First-principles data

At the r2SCAN+rVV10 level, the etch step (*N)2SiF2 + HF(g) + H2O(g) → (*N)SiF3 + *NH + H2O(g) (HF breaking the Si-N back bond, with H2O as the proton's relay; once the site has reacted with 1 HF) on amorphous Si3N4 with F and NH surface densities of 4.3 and 4.3 nm⁻², respectively (1.16 nm² slab cell, reaction at the Si with starting bonds of 1.58 and 1.58 Å to F and 1.72 and 1.74 Å to N, of which the 1.72 Å one is cleaved) (remark: this method missed its lab check on barriers; its edge-sharing tetrahedra may be unusually reactive; one patch of a glass that a learned potential made; one site of one small amorphous model; the saddle covers only part of the step; the surface is metastable, as it has a lower form) shows an E(TS) − E(adsorbed reactants) of 1.15 eV, a ΔE‡ measured from the separated reactants of -0.06 eV and an E_a,rev (from adsorbed products) of 1.54 eV. At the rev-vdW-DF2//r2SCAN+rVV10 level, the reaction SiH2* → SiH* + H* (decomposition of an adsorbed fragment; the group's H moves to a surface Ge atom that is bonded to its site) bridging neighbouring atoms of two dimers in one row (Ge and Sn) on otherwise clean Ge(001)-(2×1) surface (surface cell area 2.56 nm²) (remark: r2SCAN+rVV10 missed its lab check on barriers; the surface rearranged as it relaxed) shows an activation energy relative to the initial point of the path of 0.81 eV. At the rev-vdW-DF2//r2SCAN+rVV10 level, the reaction Cl* + H* → HCl(g) (recombinative desorption) at two neighbouring atoms of a step's edge (Si-Cl and Ge-H) on otherwise H-saturated Si(001)(2×1) containing SB steps without rebonding (surface cell area 4.73 nm²) (remark: r2SCAN+rVV10 missed its lab check on barriers; a spin crossing wasn't calculated; a state with two lone dangling bonds may have a lower, spin-polarized form; its electronic state is in doubt; no saddle was found) shows an activation energy barrier (E_a) of 2.76 eV. According to HSE06-D3(BJ)//r2SCAN+rVV10 with a CCSD(T) cluster correction, the etch step (*Ge)3GeCl + H2O(g) → (*Ge)3Ge(OH) + HCl(g) (H2O replacing Cl) on chlorine-terminated germanium (111) with one Ge-Cl bond per top-layer atom (1.25 nm² supercell) (remark: r2SCAN+rVV10 missed its lab check on barriers) has an E(TS) − E(adsorbed reactants) of 1.08 eV, a ΔE‡ measured from the separated reactants of 0.98 eV, an E_a,rev (from adsorbed products) of 0.68 eV and a largest forward energy span between any two states of the reaction profile, including desorption of 1.08 eV. At the rev-vdW-DF2//r2SCAN+rVV10 level, the reaction [C2H3O2]* + WF6 → F* + [C2H3O2]WF5* at a full inhibitor layer of acetic acid (bound by AcOH → C2H3O2* + ½ H2; 5.6 per nm²) on clean TiN (100) facet (1.78 nm² surface unit cell) (remark: not checked against measurements; an unconfirmed saddle; its electronic state is in doubt; the adsorbed precursor is ionized, so this holds only at about one per cell) shows an E_TS − E_IS, with the adsorbed state as initial state (IS) of 0.94 eV. At the optB88-vdW//r2SCAN+rVV10 level, the reaction O-H* + hexyne → O-(hexyne·H)* (hexyne = 3-hexyne) on amorphous HfO2 surface with an OH density of 6.7 nm⁻² (1.19 nm² surface unit cell) (remark: r2SCAN+rVV10 missed its lab check on barriers; a lower path may exist; one patch of a glass that a learned potential made) shows an E_TS − E_IS, with the adsorbed state as initial state (IS) of 1.70 eV and a transition-state energy referenced to the reactants at infinite separation of 0.69 eV. According to r2SCAN+rVV10, the etch step (*Si)3SiH + HF(g) + H2O(g) → (*Si)3SiF + H2(g) + H2O(g) (HF replacing H, with H2O as the proton's relay) on Si(111) with one H bonded to every outermost Si atom (surface unit cell of 1.15 nm²) (remark: this method missed its lab check on barriers) has a forward activation barrier starting from the adsorbed reactant of 1.12 eV, an energy of the TS referenced to the separated reactants of 0.43 eV and a reverse activation barrier relative to the adsorbed products of 1.71 eV. According to rev-vdW-DF2//r2SCAN+rVV10, the reaction H* + H* → H2(g) (recombinative desorption) at neighbouring atoms of two dimers in one row (Si-H and Si-H) on otherwise clean Si(001)-2×1 in which one C atom sits in the nearest like top site that has no bond to the site (surface cell area 2.36 nm²) (remark: r2SCAN+rVV10 missed its lab check on barriers; a bare dimer is flat rather than buckled in some state; a state with two lone dangling bonds may have a lower, spin-polarized form) has an activation energy barrier (E_a) of 2.01 eV and an E_a,rev (from adsorbed products) of 0.10 eV. At the HSE06-D3(BJ)//r2SCAN+rVV10 level, the reaction C3H9OSi* + H* → C3H10OSi at a full inhibitor layer of (diethylamino)trimethylsilane (bound by SiMe3(NEt2) + H* → SiC3H9* + C4H11N; 2.7 per nm²) on amorphous Al2O3 with 7.2 OH per nm² (1.11 nm² cell) (remark: r2SCAN+rVV10 missed its lab check on layers' densities and losses; one patch of a glass that a learned potential made; the slab has a lower form) shows a kinetic barrier of 0.49 eV, a reaction energy before product desorption of 0.35 eV, an energy of reaction to the separated products of 1.53 eV and a product desorption energy of 1.18 eV. At the rev-vdW-DF2//r2SCAN+rVV10 level, the reaction PH2(tBu) → PH(tBu)* + H* (opening one of the surface's Si-O bonds; PH2(tBu) = (tert-butyl)phosphine) on dried amorphous SiO2 surface exposing strained Si sites (free OH density 1.4 nm⁻²) (1.45 nm² surface unit cell) (remark: r2SCAN+rVV10 missed its lab check on barriers; one patch of a glass that a learned potential made; the slab has a lower form) shows an E_TS − E_IS, with the adsorbed state as initial state (IS) of 1.36 eV and a transition-state energy referenced to the reactants at infinite separation of 0.18 eV. According to rev-vdW-DF2//r2SCAN+rVV10, the reaction [C4H8S]H* + RuO4 → [C4H8S]ORuO2(OH)* at a full inhibitor layer of butanethiol (bound by BuSH → C4H9S* + ½ H2; 6.1 per nm²) on clean (111) surface of copper (1.48 nm² surface unit cell) (remark: not checked against measurements; an unconfirmed saddle; the adsorbed precursor is ionized, so this holds only at about one per cell) has an E_TS − E_IS, with the adsorbed state as initial state (IS) of 1.28 eV. At the RPBE//r2SCAN+rVV10 level, the reaction Ta(NMe2)5 → Ta(NMe2)4* + NMe2* (dissociative adsorption) on clean ruthenium (0001) surface (surface cell area 1.01 nm²) (remark: r2SCAN+rVV10 missed its lab check on barriers; crowded by its periodic images) shows a surface reaction barrier from the adsorbed reactant, E_act of 0.35 eV, an apparent barrier referenced to separated reactants of 2.87 eV and an overall reaction barrier, maximum energy rise from any state to a subsequent state of 2.87 eV. At the RPBE//r2SCAN+rVV10 level, the ligand transfer F* + Si(CH3)3(NMe2) → NMe2* + SiF(CH3)3, which hands NMe2 to a top Zn atom (originally bonded to 4 F and 1 O) on fluorinated wurtzite ZnO(10-10) with 11.9 F/nm² (surface unit cell of 1.34 nm²) (remark: r2SCAN+rVV10 missed its lab check on barriers; a higher saddle may lie on the way; a spin crossing wasn't calculated; the barrier may be largely the molecule's release from another site; the path was followed in a higher electronic state; the surface is metastable, as it has a lower form) shows a forward activation barrier starting from the adsorbed reactant of 1.96 eV and an energy of the TS referenced to the separated reactants of 1.53 eV. At the HSE06-D3(BJ)//r2SCAN+rVV10 level, the reaction NH2* + H* → NH* + H2(g) (elimination from an adsorbed fragment; the group's H leaves with the other site's H) at two neighbouring top atoms (In-NH2 and In-H) on otherwise H-covered InN(0001) (H on three top atoms in four, 1.30 nm² cell) (remark: not checked against measurements; the surface rearranged as it relaxed) shows an activation energy barrier (E_a) of 1.91 eV and an E_a,rev (from adsorbed products) of 0.63 eV. At the RPBE//r2SCAN+rVV10 level, the reaction C2H5* → H* + C2H4(g) (β-hydride elimination; the group's β H atom goes to a surface Ga atom that is two bonds from its site) at two bonded surface atoms (Ga-C2H5 and N-H) on otherwise clean (10-10)-oriented GaN surface (surface cell area 1.32 nm²) (remark: not checked against measurements) shows an activation energy barrier (E_a) of 1.54 eV, an E_a,rev (from adsorbed products) of 0.12 eV and a maximum uphill energy along the full pathway through desorption, from any state to any later one of 1.60 eV. According to rev-vdW-DF2//r2SCAN+rVV10, the reaction Cl* + H* → HCl(g) (recombinative desorption) at the two atoms of one dimer (Si-Cl and Si-H) on otherwise clean (2×1)-Si(001) with a lone Sn atom right below the active site (surface cell area 2.36 nm²) (remark: r2SCAN+rVV10 missed its lab check on barriers; the saddle may be that of another motion) has an activation energy barrier (E_a) of 2.35 eV, an E_a,rev (from adsorbed products) of 0.01 eV and a maximum uphill energy along the full pathway through desorption, from any state to any later one of 2.59 eV.